First-principles data

Compound & Case & Theory & Remark & Result \\
\hline
a-In-Ga-O (cation ratio In:Ga = 1:5) & Ga atom (neighbours O at 1.77, 1.83 and 1.93 Å; H at 1.75 Å; nearest metal Ga at 3.14 Å; 1.75 Å from the defect) with the most spin in its sphere at an O vacancy holding two H (charge +1; as H2; the missing O was bonded to 1 In and 2 Ga; nearest metals Ga at 1.9 Å, Ga at 2.2 Å, In at 2.4 Å, Ga at 3.3 Å and Ga at 3.6 Å) & r2SCAN & a learned potential made the glass; this form is never the stable one in HSE06 & atomic s spin population ρs in the PAW sphere 0.070 electrons; l = 1 projected spin population in the atom's PAW augmentation sphere 0.101 electrons; d-projected spin population within the atomic PAW sphere 0.015 electrons \\
amorphous mixed oxide of indium, gallium and zinc in the atomic proportions 2:1:3 & O atom (neighbours Zn at 2.00 Å (which has 4 O), In at 2.07 Å (5 O), In at 2.18 Å (6 O), In at 2.20 Å (4 O); 2.6 Å from the defect) at an O vacancy (charge +1; the missing O was bonded to 2 In and 2 Zn; nearest metals Zn at 2.0 Å, In at 2.1 Å, In at 2.4 Å, Zn at 2.8 Å and In at 3.4 Å) & LAK on r2SCAN geometries & a learned potential made the glass; it may ionize in a larger cell; this form is never the stable one in HSE06 & atomic s spin population ρs in the PAW sphere 0.007 electrons; l = 1 projected spin population in the atom's PAW augmentation sphere 0.048 electrons \\
a-In-Zn-O (cation ratio In:Zn = 1:3) & O atom (neighbours Zn at 1.91 Å (which has 4 O), Zn at 1.98 Å (4 O), Zn at 1.99 Å (5 O), Zn at 2.05 Å (5 O); 3.42 Å from the defect) at an O vacancy (charge +1; the missing O was bonded to 1 In and 3 Zn; nearest metals Zn at 1.9 Å, Zn at 1.9 Å, Zn at 2.5 Å, In at 2.6 Å and In at 3.3 Å) & LAK on r2SCAN geometries & a learned potential made the glass; it may ionize in a larger cell; this form is never the stable one in HSE06 & atomic s spin population ρs in the PAW sphere 0.004 electrons; l = 1 projected spin population in the atom's PAW augmentation sphere 0.033 electrons \\
amorphous In-Ga-Zn oxide (In:Ga:Zn = 2:1:1) & In atom (neighbours O at 2.02, 2.13, 2.16, 2.18 and 2.20 Å; H at 2.09 Å; nearest metal Zn at 2.88 Å; 2.09 Å from the defect) at an O vacancy holding two H (charge +1; as two H on metals; the missing O was bonded to 1 In, 1 Ga and 1 Zn; nearest metals Zn at 1.7 Å, Ga at 2.0 Å, In at 2.3 Å, Ga at 2.8 Å and Zn at 3.6 Å) & r2SCAN & a learned potential made the glass; the structure isn't a minimum in HSE06; this form is never the stable one in HSE06 & atomic s spin population ρs in the PAW sphere -0.002 electrons; l = 1 projected spin population in the atom's PAW augmentation sphere 0.001 electrons; d-projected spin population within the atomic PAW sphere 0.007 electrons \\
low-density a-InGaZnO₄ (ρ = 5.53 g/cm³) & O atom (neighbours Zn at 1.96 Å (which has 4 O), In at 2.10 Å (4 O), In at 2.28 Å (5 O), In at 2.33 Å (5 O); 2.72 Å from the defect) at an O vacancy (charge +1; the missing O was bonded to 4 In; nearest metals In at 2.2 Å, In at 2.3 Å, In at 2.5 Å, In at 2.5 Å and Ga at 3.5 Å) & r2SCAN & a learned potential made the glass; this form is never the stable one in HSE06 & atomic s spin population ρs in the PAW sphere 0.006 electrons; l = 1 projected spin population in the atom's PAW augmentation sphere 0.048 electrons \\
amorphous mixed oxide of indium, gallium and zinc in the atomic proportions 5:1:6 & H atom (neighbours Zn at 1.72 Å (which has 3 O), Zn at 1.79 Å (3 O); nearest O at 2.58 and 2.65 Å) with the most spin in its sphere at interstitial H (charge 0; as H on metal; nearest metals Zn at 1.7 Å, Zn at 1.8 Å, Ga at 2.9 Å, In at 3.0 Å and Zn at 3.1 Å) & LAK on r2SCAN geometries & a learned potential made the glass; the structure isn't a minimum in HSE06; this form is never the stable one in HSE06 & atomic s spin population ρs in the PAW sphere 0.115 electrons \\
amorphous Ga-Zn oxide (Ga:Zn = 1:5) & Zn atom (neighbours O at 1.89, 1.93, 1.94 and 2.02 Å; nearest metal Ga at 2.95 Å; 3.18 Å from the defect) at an O vacancy (charge +1; the missing O was bonded to 2 Ga and 1 Zn; nearest metals Ga at 1.4 Å, Ga at 1.7 Å, Zn at 2.6 Å, Zn at 3.1 Å and Zn at 3.2 Å) & HSE06 on r2SCAN geometries & a learned potential made the glass; the structure isn't a minimum in HSE06; this form is never the stable one in HSE06 & atomic s spin population ρs in the PAW sphere -0.001 electrons; l = 1 projected spin population in the atom's PAW augmentation sphere -0.001 electrons; d-projected spin population within the atomic PAW sphere 0.000 electrons \\
amorphous Ga-Zn oxide (Ga:Zn = 1:1) & Ga atom (neighbours O at 1.77, 1.87, 1.89 and 1.93 Å; nearest metal Ga at 2.79 Å; 2.26 Å from the defect) at an O vacancy (charge +1; the missing O was bonded to 2 Ga and 1 Zn; nearest metals Zn at 1.9 Å, Ga at 2.1 Å, Ga at 2.3 Å, Ga at 3.2 Å and Zn at 3.2 Å) & r2SCAN & a learned potential made the glass; it may ionize in a larger cell; this form is never the stable one in HSE06 & atomic s spin population ρs in the PAW sphere 0.005 electrons; l = 1 projected spin population in the atom's PAW augmentation sphere 0.001 electrons; d-projected spin population within the atomic PAW sphere 0.003 electrons \\